Calculated properties

zinc-blende ZnS (space group F-43m), Ag on Zn's site, with the pure elements as reservoirs | HSE06 (remark: a lower state may be missing; not checked against measurements) | formation energy with the Fermi level at midgap 2.03 eV | equilibrium charge state for a mid-gap Fermi level -1 e | formation energy in the +1 charge state with the Fermi level at the valence band maximum 2.96 eV | formation energy in the 0 charge state with the Fermi level at the valence band maximum 3.05 eV | formation energy in the -1 charge state with the Fermi level at the valence band maximum 3.72 eV
an O vacancy near the interface of SiO2 on Si0.75Ge0.25(001) strained to Si, 0.9 Å into the Si0.75Ge0.25 from interface 1, total charge 0, reaction: Si-Si + H2O → Si-OH + H-Si | HISS (remark: one path at one site in one model; the bonds that change differ from those named; the reactants have a lower arrangement; not checked against measurements) | barrier for the forward reaction 0.31 eV | energy change of the reaction (products minus reactants) -1.31 eV
hexagonal Al0.67Sc0.33N (layered, basal planes fixed flat) with site occupancies of 4.17% Zn (cation) and 4.17% O (anion), cell and ions relaxed to zero stress, single Al30Sc16Zn2N46O2 SQS cell | r²SCAN+rVV10 (remark: not checked against measurements) | energy difference from the wurtzite phase, E − E_wurtzite 83.1 meV per formula unit
ScN (space group Fm-3m), in tension along [110], other stresses relaxed | r2SCAN | volume change at 1% tensile strain 0.6 % | volume change at 2.5% tensile strain 1.6 % | volume change at 5% tensile strain 3.2 %
amorphous indium zinc oxide with an atomic In:Zn ratio of 2:1, O atom (bonded to 4 In at 2.08 to 2.31 Å), melt-quench model no. 8, without defects | r²SCAN with semicore states (remark: such values missed their lab check; a learned potential made the glass) | C_Q (e²qQ/h) of ¹⁷O -2.92 MHz
alpha-quartz SiO2 (space group P3221), C on O's site next to interstitial K, charge 0, spin 1/2, about C1 symmetry, nucleus: O with 2 Si at 1.61 to 1.62 Å, 2.79 Å from the atom with the most spin | DD-PBE0 on HSE06 geometries | isotropic hyperfine interaction with the oxygen-17 nucleus -10.4 MHz | ¹⁷O dipolar hyperfine coupling T (A∥ = a_iso + 2T) -3.52 MHz | C_Q(¹⁷O) -5.42 MHz | net spin within the atom's Voronoi cell 0.021 electrons
non-crystalline In–Ga–Zn oxide with [In]:[Ga]:[Zn] = 2:3:1, O atom (bonded to 3 In and 1 Zn; 3.90 Å from the defect) at interstitial H (charge -1; as H on metal; nearest metals In at 1.9 Å, In at 2.0 Å, Ga at 2.7 Å, In at 3.1 Å and Zn at 3.2 Å) | r2SCAN (remark: not checked against measurements; a learned potential made the glass; usually not the lowest form at this charge; includes a lasting rearrangement of the glass; without the cell's charged background, about 0.2 eV higher per unit of positive charge; with the core hole its sign may differ) | O 1s binding energy shift in the initial-state approximation, relative to the O mean in the pristine film -0.20 eV | initial-state contribution to the O 1s binding energy shift, referenced to the same atom with no defect present -0.30 eV
cluster of 4 Re atoms on the clean W termination of WC(0001), energetically preferred 3D or upright adsorption geometry | r²SCAN+rVV10 | shortest Re-Re distance in the cluster 2.40 Å | shortest distance to a surface W atom 2.53 Å | q_B(cluster) -0.91 e | m_s of the cluster (Hirshfeld, net) 1.5 μB | cluster adhesion energy referenced to the unrelaxed gas-phase cluster in its supported shape (positive means bound) 15.23 eV
3C-SiC (space group F-43m), vacancy of Si next to interstitial H, 3C polytype, charge -1, C3v symmetry, local vibrational mode: the 2nd highest of 2, a bend or wag of H across its bond to C, 2-fold degenerate | r2SCAN | fractional contribution of the defect's hydrogen atom to the kinetic energy of the mode 0.71 | fractional contribution to the mode kinetic energy from a C neighbour 1.10 Å away from the H of the defect 0.23
hafnon (HfO4Si), Be substitutional on Si (BeSi) | r2SCAN | Q_Bader(Be), q = -2 1.76 e
clean Si0.25Ge0.75(001)-2×1 slab, band of the Si-Si stretch of SiH2 bonded to C and Si (mixed with the motion of the slab's own bonds; one mode per cell) at the reacting site after the step SiH3CH3(g) → SiH2CH3* + H* (at the two atoms of one dimer (bare Si and bare Si)), 2.5 nm² supercell | rev-vdW-DF2 (remark: not checked against measurements; the product may have lower forms) | IR band intensity per simulation cell (electric field along the surface normal) 0.6 km/mol
the transition state of the gas-phase protolysis SiCl3NH2 + NH3 → SiCl2(NH2)2 + HCl, singlet path | ωB97X-D3(BJ) | r_Si–Cl (breaking bond) 2.97 Å | Mayer bond order for the Si-Cl bond being cleaved 0.26 | r_H–N (breaking bond) 1.10 Å | Mayer bond order for the H-N bond being cleaved 0.73 | d(Si–N) of the forming bond 1.83 Å | Mayer bond order of the incipient Si···N bond 0.89
aqueous acid attack by H3O⁺ on cluster-modeled SnO2 (Sn(OH)3-OSn(OH)3) with hydrolytic Sn-O bond rupture, 4 more waters included explicitly, 1 mol dm⁻³ etchant, proceeds by hydrolysis | ωB97M-V/SMD//B3LYP-D4 (remark: this method missed its lab check; the metal has fewer neighbors than in many solids, so may react far more easily than its film; the metal may hold too few waters; ωB97M-V's barriers on metals are below measured ones; forms with a further bridge, which can be much lower, were left out) | overall free-energy barrier ΔG‡ (25 °C, largest climb from the reactants or any earlier minimum) 51.1 kJ/mol | base-10 logarithm of the per-bond Eyring rate in s⁻¹ at 25 °C and an etchant concentration of 1 mol L⁻¹ 3.8
ordered Mg0.5Zn0.5Se (space group No. 115), Nb substitutional on Zn (NbZn), ordered alloy | r²SCAN+rVV10 with HSE06 band edges | lowest thermodynamically stable charge state 0.00 e
2H-AlN, N-Si pair (N_i–Si_Al), charge +1, spin 1/2, about Cs symmetry, nucleus: Al with 4 N at 1.86 to 1.88 Å, 2.9 Å from the atom with the most spin | HSE06 | quadrupole coupling constant C_Q(²⁷Al) 7.04 MHz | asymmetry parameter η 0.29 | net spin within the atom's Voronoi cell 0.000 electrons | s-orbital spin population in the atom's PAW sphere -0.001 electrons | p-orbital spin population in the atom's PAW sphere -0.003 electrons | d-projected spin magnetization within the atom's PAW sphere 0.002 electrons
ZnTe (F-43m) with I on 3.12% of the Te sites (5.6×10²⁰ cm⁻³), periodic array of neutral dopants, at the undoped r2SCAN+rVV10 lattice, no spin-orbit coupling | LAK on r²SCAN geometries (remark: not checked against measurements) | folding-corrected band slope dE/dk at the Fermi surface relative to the undoped band's 0.97 | Fermi-surface spectral weight of the unfolded band 95 % | I character of the band at the Fermi surface 2.9 % | band weight on replaced host atom (undoped, at FS) 1.4 %
SnF4(001) surface, reaction Sn(CF3COO)3* + F* + CF3COOH(g) → Sn(CF3COO)4* + HF(g) at a top Sn atom (originally bonded to 6 F), surface unit cell of 1.65 nm² | RPBE//r²SCAN+rVV10 (remark: not checked against measurements; a state may be metastable) | ligand uptake energy (negative = exothermic) 1.26 eV
bare (100)-oriented copper surface, ordered monolayer of the phosphonic acid C6H2F5O3P (R-PO(OH)2 → RPO3H* + ½ H2, R = pentafluorophenyl), grafting density 3.16 molecules/nm², 2 per simulation cell | rev-vdW-DF2 (remark: not checked against measurements) | monolayer formation energy per molecule from the uncoated substrate and the vapor (negative values favorable) -1.95 eV | SAM formation energy per area vs the unfunctionalized surface and gas-phase precursor (favorable when negative) -6.2 eV/nm² | work function Φ of the uncoated substrate 4.81 eV
Pca2₁ ZrO2 with Y on 6.25% and Nb on 6.25% of the cation sites, +2% biaxially strained (001) film, disorder represented by a single Zr28Y2Nb2O64 SQS, concerted polarization flip along the tetragonal pathway | PBEsol (remark: not checked against measurements; the tetragonal structure is no minimum here, so the path may pass by others) | polarization switching barrier 13.8 meV per formula unit | end-point energy difference of the switching path (final minus initial) at fixed dopant arrangement -3.0 meV per formula unit | spontaneous polarization P_s (half the switched charge along c) 45.2 μC cm⁻²
amorphous Ta3N5, one Ar atom, at one cell's lowest site, centred 0.3 Å from the nearest atom of the undisturbed glass, closest contact Ar to Ta 2.81 Å | r²SCAN+rVV10 (remark: not checked against measurements; a learned potential made the glass; bonds of the glass change) | dissolution energy (referenced to the free gas, negative if favorable) 1.78 eV | zero-point correction to the dissolution energy 0.03 eV
h-BN, N-N pair (NB–NB), at the measured lattice, charge 0, atom: N with 3 N at 1.46 to 1.52 Å, part of the defect | r2SCAN | N Bader charge q (ground state) -0.01 e | N Bader charge variation ΔQ with respect to the perfect lattice 2.21 e
CN adsorbed on C-precovered Mo(321) with 9.0 C atoms per nm², 1.11 nm² surface supercell | rev-vdW-DF2 (remark: the surface itself rearranges; the search may have missed a lower arrangement of the layer; may include a further rebuilding of the surface) | work function shift upon adsorption 0.07 eV
Cd adatom on free-standing h-BN monolayer containing a four-atom nanopore (one N and its three nearest neighbours) with O in place of its 6 rim atoms | HSE06+rVV10 on r²SCAN+rVV10 geometries (remark: the same calculation in r2SCAN+rVV10 missed its lab check) | binding strength at the deepest site, measured from the isolated atom (positive if bound) 0.20 eV | energy at the penetration transition state, referenced to the free atom 1.63 eV | lowest-energy-site energy with respect to an adatom on the pristine monolayer -0.04 eV | saddle-point energy for permeation through the sheet, relative to an adatom on the pristine sheet 1.79 eV
Cl on O's site in amorphous In-Ga-Zn oxide (In:Ga:Zn = 1:3:6), mean over sites | HSE06 (remark: a learned potential made the glass; not checked against measurements; a lower hop is often missed; one hop doesn't show how mobile it is; the sites that gave a value needn't be typical) | lowest energy barrier for one Cl jump between sites at charge state +1 1.24 eV
heavily Zn-doped InAlP2 (P-4m2) with 3.12% substitution on the In sublattice (3.4×10²⁰ cm⁻³), ordered alloy supercell, periodic charge-neutral doping, pristine r2SCAN lattice constants, SOC not included | LAK on r²SCAN geometries (remark: not checked against measurements) | number of free holes contributed by each dopant atom 1
NiCp(NO) adsorbed on Ni/Si-terminated NiSi(111) precovered with 4.3 I per nm², 1.16 nm² surface supercell | rev-vdW-DF2 (remark: the layer rearranges into a higher form than its reference, and a lower one may exist) | Bader net charge Q_ads -1.96 e | work function shift upon adsorption -0.21 eV | ω_max of the adsorbate (harmonic) 3157 cm^-1
monoclinic Ga2O3, Li-Fe pair (Li_i–Fe_Ga), charge +1, spin 5/2, on the Ga site with 6 O at a mean 2.00 Å, about C1 symmetry, nucleus: Li with 4 O at 1.74 to 2.23 Å and 3 Ga at 2.31 to 2.60 Å, part of the defect, 3.68 Å from the atom with the most spin | PBEsol on HSE06 geometries | a_iso(⁷Li) 1.14 MHz | axial component b of the ⁷Li hyperfine tensor (A∥ = A_iso + 2b) 0.68 MHz | C_Q(⁷Li) -0.40 MHz | net spin within the atom's Voronoi cell 0.009 electrons
oxygen interstitial (O_i) in a-In-Ga-Zn-O with In:Ga:Zn = 4:1:1, at a site where it rests at charge 0 as a peroxide ion, with O bonded to In at 2.32 Å, In at 2.35 Å, Zn at 2.49 Å, and O bonded to In at 2.24 Å, In at 2.27 Å, In at 2.62 Å, Fermi level at the conduction band minimum, against ½O2 | HSE06 (remark: a learned potential made the glass; not checked against measurements, and a related check on crystals missed; one site in one model; includes a lasting rearrangement of the glass) | defect formation energy E^f[X^q] for q = -2 -0.76 eV
interface-adjacent O interstitial in the Al2SiO5/GaN(0001) heterostructure, 1.3 Å into the GaN from interface 2, the N face, (000-1), of GaN against Al2SiO5, bonded to 4 Ga at charge +2, bonded to 3 Ga at charge -2 | r2SCAN (remark: one site in one model; a metastable level in HSE06; the same calculation in HSE06 missed its lab check) | +1/0 trap level above the GaN valence band edge 0.66 eV
ferroelectric Pca2_1 Hf0.5Zr0.5O2(001) film sandwiched between Ti-terminated TiN(111) electrodes under short-circuit conditions, 8 cation layers, ordered alloy, rock-salt TiN pseudomorphic to the film, abrupt, single domain, P = 0 for cubic fluorite, electrode metal of the first plane at the top interface substituted by Al, P pointing away from the top interface | PBEsol with a finer k-mesh on r²SCAN+rVV10 geometries (remark: the same calculation in HSE06 missed its lab check; the film became distorted at an interface) | electron Schottky barrier height with polarization pointing away from the interface 0.66 eV | electron SBH at the interface on the head side of the polarization vector 0.31 eV | hole barrier height for polarization directed away from the interface 3.35 eV | hole barrier height for polarization directed toward the interface 3.70 eV
reaction Al(iPr-amd)(C2H5)2* → Al(C2H5)2* + iPr-amd* on Al/Cu-terminated η2-CuAl(001) (axes b < c < a), iPr-amd: N,N'-diisopropylacetamidinate | harmonic transition-state theory on RPBE//rev-vdW-DF2 (remark: the reactant is unbound in this method, so this means little) | log10 k_fwd (s⁻¹) at 200 °C 13.0 | log10 k_fwd (s⁻¹) at 300 °C 13.1 | log10 k_fwd (s⁻¹) at 400 °C 13.1
ZB AsIn, Cd substitutional on In (CdIn), q = -1, n_def = 1 × 10²⁰ cm⁻³, no scattering by free carriers | HSE06 (partly with r²SCAN force constants) + T-matrix and Boltzmann transport (remark: the same calculation in r2SCAN missed its lab check on dopants that give free carriers; the defect's scattering is probably a little low) | phononic thermal conductivity k_ph at 200 K 34.7 W m⁻¹ K⁻¹ | phononic thermal conductivity k_ph at 400 K 16.6 W m⁻¹ K⁻¹ | phononic thermal conductivity k_ph at 600 K 10.4 W m⁻¹ K⁻¹